Simulation summary

compound & functional & theoretical min. direct gap [eV] & density ρ [g cm⁻³] & energy relative to competing phases [meV atom⁻¹] & lab value \\
\hline
Y3In2Ga3O12 garnet & HSE06 & 4.57 & 5.99 & -9 & Y3In2Ga3O12 (Ia-3d): band gap 4.96 eV (powder, Cr3+-doped phosphor host) \\